{"formula": "tetragonal Pb4CdSe5", "sg": "I4/m", "xc": "hybrid DFT (HSE06)", "average volume per atom [Å³ per atom]": 28.2}
{"formula": "tetragonal ZrTiMnPd", "sg": "P4mm", "xc": "hybrid DFT (HSE06)", "average volume per atom [Å³ per atom]": 15.7}